Calculated properties

At the transition-state theory on HSE06-D3(BJ)//r2SCAN+rVV10 level, the etch step (*Si)Si(OH)3 + HF(g) → *SiH + SiF(OH)3(g) (HF breaking the last Si-Si back bond) on Si(111) with a single hydrogen atom chemisorbed on each first-layer silicon atom (1.15 nm² slab model) (remark: r2SCAN+rVV10 missed its lab check on barriers) shows a log10(r/s⁻¹) for barrier crossing per vacant site from the gas at 1 Torr and 25 °C of -18.1, a log10(r/s⁻¹) for barrier crossing per vacant site from the gas at 1 Torr and 250 °C of -9.5, a log10(r/s⁻¹) for barrier crossing per vacant site from the gas at 1 Torr and 600 °C of -4.9, a log base 10 of the per-second reaction rate constant of the adsorbed species at 25 °C of -15.8, a log base 10 of the per-second reaction rate constant of the adsorbed species at 250 °C of -3.8 and a log base 10 of the per-second reaction rate constant of the adsorbed species at 600 °C of 2.5.

According to transition-state theory on HSE06-D3(BJ)//r2SCAN+rVV10 with a ωB97M-V cluster correction, the etch step (*O)3SiH + HCl(g) → (*O)3SiCl + H2(g) (HCl replacing H) on α-cristobalite SiO2(101) with 4.9 Si-H per nm² (1.63 nm² slab model) (remark: r2SCAN+rVV10 missed its lab check on barriers) has a log10(r/s⁻¹) for barrier crossing per vacant site from the gas at 1 Torr and 25 °C of -26.0, a log10(r/s⁻¹) for barrier crossing per vacant site from the gas at 1 Torr and 250 °C of -13.7, a log10(r/s⁻¹) for barrier crossing per vacant site from the gas at 1 Torr and 600 °C of -7.0, a log base 10 of the per-second reaction rate constant of the adsorbed species at 25 °C of -20.0 and a log base 10 of the per-second reaction rate constant of the adsorbed species at 250 °C of -6.4.